Compound & Symmetry & Case & Functional & Remark & Result \\
\hline
Ag$_{2}$Sn$_{3}$ & P$\bar{3}$m1 & using the Ag$_{2}$In$_{3}$ cell parameters & HSE06 & - & lowest Γ-point phonon frequency excluding acoustic modes (imaginary reported as negative) 39.64 cm⁻¹ \\
VZn$_{3}$ & Fm$\bar{3}$m & - & HSE06 & - & lowest Γ-point phonon frequency excluding acoustic modes (imaginary reported as negative) 154.5 cm⁻¹ \\
Sc$_{2}$PBi & P6$_{3}$/mmc & under 2 GPa pressure & PBEsol & - & lowest Γ-point phonon frequency excluding acoustic modes (imaginary reported as negative) 53.46 cm⁻¹ \\
InGa$_{2}$P$_{2}$Sb & Imm2 & uniaxial [010] strain of -2.25%, laterally clamped & r²SCAN & - & lowest Γ-point phonon frequency excluding acoustic modes (imaginary reported as negative) 48.06 cm⁻¹ \\
TiCr$_{5}$Ga$_{2}$ & P$\bar{4}$m2 & - & PBEsol & - & lowest Γ-point phonon frequency excluding acoustic modes (imaginary reported as negative) 121.5 cm⁻¹ \\
CdTiBr$_{6}$ & R$\bar{3}$ & - & HSE06 & - & lowest Γ-point phonon frequency excluding acoustic modes (imaginary reported as negative) 24.90 cm⁻¹ \\
HfNbC$_{2}$ & P$\bar{6}$m2 & - & r²SCAN & - & lowest Γ-point phonon frequency excluding acoustic modes (imaginary reported as negative) 205.5 cm⁻¹; e-ph resistivity at room temperature (I ∥ ab) 36.41 μΩ cm; phonon-limited resistivity along the c axis at room temperature 9.796 μΩ cm; electron-phonon mass enhancement parameter λ 0.455; electron mean free path λ (300 K) 8.369 nm \\
MgHfO$_{3}$ & R$\bar{3}$ & - & PET-OMat-S (machine-learned potential) & - & lowest Γ-point phonon frequency excluding acoustic modes (imaginary reported as negative) 121.3 cm⁻¹; Tr(κ$_{L}$)/3 at room temperature 7.251 W/(m·K); κ$_{L}$ perpendicular to c at room temperature 7.140 W/(m·K); κ$_{L}$,c(300 K) 7.473 W/(m·K); Tr(κ$_{L}$)/3 at room temperature with zero isotopic mass variance 7.296 W/(m·K) \\
Hg$_{4}$Se$_{3}$Te & Cm & - & Stillinger-Weber (force field) & - & lowest Γ-point phonon frequency excluding acoustic modes (imaginary reported as negative) 42.40 cm⁻¹ \\
HfAg5 & P4/mmm & +2% biaxial strain in the (001) plane & PBEsol & - & lowest Γ-point phonon frequency excluding acoustic modes (imaginary reported as negative) 61.47 cm⁻¹ \\
Mo$_{2}$TiSi$_{3}$ & Amm2 & -1.5% uniaxial deformation along [010] & PBEsol & - & lowest Γ-point phonon frequency excluding acoustic modes (imaginary reported as negative) 97.15 cm⁻¹ \\
CsRb$_{2}$I$_{3}$ & P$\bar{3}$m1 & - & N12 & - & lowest Γ-point phonon frequency excluding acoustic modes (imaginary reported as negative) 33.48 cm⁻¹; average ε$_{∞}$ 2.688; orientationally averaged refractive index in the long-wavelength limit 1.639; refractive index difference n$_{e}$ − n$_{o}$ 0.003 \\
ScCu$_{4}$Al & F$\bar{4}$3m & - & PET-OMat-S (machine-learned potential) & - & lowest Γ-point phonon frequency excluding acoustic modes (imaginary reported as negative) 83.36 cm⁻¹ \\
Pd$_{4}$Ga & Cmmm & using the Pd$_{4}$Si cell parameters & r²SCAN & - & lowest Γ-point phonon frequency excluding acoustic modes (imaginary reported as negative) 115.0 cm⁻¹ \\
InAl2B2N5 & Imm2 & -1.5% uniaxial strain along [001] & MACE-MPA-0+D3(BJ) (machine-learned potential) & - & lowest Γ-point phonon frequency excluding acoustic modes (imaginary reported as negative) 121.9 cm⁻¹ \\
ScBiSb$_{2}$Se$_{2}$Te$_{4}$ & Pm & +1% isotropic strain within the (010) plane & rVV10 & - & lowest Γ-point phonon frequency excluding acoustic modes (imaginary reported as negative) 37.13 cm⁻¹ \\
YGaAl$_{2}$N$_{4}$ & Pmm2 & +2.4% uniaxial deformation along [010] & PBEsol & - & lowest Γ-point phonon frequency excluding acoustic modes (imaginary reported as negative) 132.9 cm⁻¹; average ε$_{∞}$ 6.020; orientationally averaged refractive index in the long-wavelength limit 2.454 \\
Pb$_{3}$SnTe$_{4}$ & Cmmm & - & r²SCAN & - & lowest Γ-point phonon frequency excluding acoustic modes (imaginary reported as negative) -30.44 cm⁻¹ \\
BaMgAg$_{2}$Al & I$\bar{4}$m2 & - & r²SCAN & - & lowest Γ-point phonon frequency excluding acoustic modes (imaginary reported as negative) 78.19 cm⁻¹; e-ph resistivity at room temperature (I ∥ ab) 18.50 μΩ cm; phonon-limited resistivity along the c axis at room temperature 50.85 μΩ cm; electron-phonon mass enhancement parameter λ 0.440; electron mean free path λ (300 K) 6.854 nm \\
half-Heusler HfPtGe & - & +2.4% uniaxial deformation along [001] & HSE06 & - & lowest Γ-point phonon frequency excluding acoustic modes (imaginary reported as negative) 166.2 cm⁻¹ \\
Sn$_{3}$S$_{2}$Se$_{4}$ & P$\bar{3}$m1 & +3% isotropic strain within the (0001) plane & rVV10 & doubtful: it relaxed to a cell whose proportions differ from the given one's by over 8% & lowest Γ-point phonon frequency excluding acoustic modes (imaginary reported as negative) 22.33 cm⁻¹ \\
CsSnH & Ama2 & applied [010]–[100] shear of +1.5% & HSE06 & - & lowest Γ-point phonon frequency excluding acoustic modes (imaginary reported as negative) 31.56 cm⁻¹ \\
IrIn$_{2}$ & C2/m & - & MACE-MPA-0 (machine-learned potential) & - & lowest Γ-point phonon frequency excluding acoustic modes (imaginary reported as negative) 69.54 cm⁻¹ \\
α-PbO$_{2}$ & - & uniaxial [100] strain of +1%, laterally clamped & PET-OMAD-S+D3(BJ) (machine-learned potential) & - & lowest Γ-point phonon frequency excluding acoustic modes (imaginary reported as negative) 72.48 cm⁻¹ \\